Computed values

[r2SCAN] NaMnHO (space group Cc): formation energy per atom = -1.1 eV per atom
[HSEsol] RbAgHgTe₂ (space group P3m1, No. 156): formation energy per atom = -0.5 eV per atom